{"compound": "Pd5PbSb", "space_group": "P4/mmm", "method": "r2SCAN", "interband ε_2 averaged over 800–2500 nm": 40}
{"compound": "Rb₂CuRhBr₆", "space_group": "P3̄m1, no. 164", "method": "r²SCAN+rVV10", "average Rb Bader charge [e]": 0.86, "average Cu Bader charge [e]": 0.65, "average Rh Bader charge [e]": 0.70, "average Br Bader charge [e]": -0.51}
{"compound": "La₅Si₂B₈", "space_group": "P4/mbm, no. 127", "method": "r2SCAN", "heat of formation [eV atom⁻¹]": -0.6}
{"compound": "Pa4CmO10", "space_group": "R-3m", "method": "r2SCAN", "Pa–O nearest-neighbor distance [Å]": 2.18, "shortest Cm–O bond length [Å]": 2.42}
{"compound": "KHCO2", "space_group": "Cmcm", "method": "r2SCAN", "bulk modulus B [GPa]": 23}
{"compound": "SrSbO₃", "space_group": "P2₁/c, no. 14", "method": "r2SCAN", "m_e* at 19° from c [m_0]": 0.32, "effective mass of electrons along the crystallographic b axis [m_0]": 0.40, "m_e* (19° from a*) [m_0]": 0.51}
{"compound": "Pd₃PtAu₁₂", "space_group": "P4/mmm, no. 123", "method": "r2SCAN", "reflectance at 450 nm [%]": 54, "reflectance at 550 nm [%]": 51, "reflectance at 633 nm [%]": 60, "reflectance at 650 nm [%]": 61}
{"compound": "V2CrCo3Ga2", "space_group": "Pn-3m", "method": "r2SCAN", "free-carrier plasma energy without interband screening [eV]": 2.18, "lowest plasmon energy [eV]": 17.10, "solar absorptance at zero transmittance [%]": 44, "daylight transmission at 10 nm thickness [%]": 9, "interband ε_2 averaged over 800–2500 nm": 22}
{"compound": "Fr3TcO3", "space_group": "P21/m", "method": "r²SCAN+rVV10", "electron band mass [m_0]": 0.66}
{"compound": "Pt₃Zn₂", "space_group": "P4/mmm, no. 123", "method": "r2SCAN", "V/N [Å3/atom]": 14}
{"compound": "Sr3RhTiO7", "space_group": "I4mm", "method": "r2SCAN", "heat of formation [eV atom⁻¹]": -2.7}
{"compound": "CaNiPd₂Ga₄", "space_group": "R3̄m, no. 166", "method": "r2SCAN", "Im ε_inter at ħω = 0.5 eV": 44, "Im ε_inter at ħω = 0.75 eV": 53, "Im ε_inter at ħω = 1 eV": 25, "Im ε_inter at ħω = 1.25 eV": 17, "Im ε_inter at ħω = 1.5 eV": 13, "Im ε_inter at ħω = 2 eV": 11}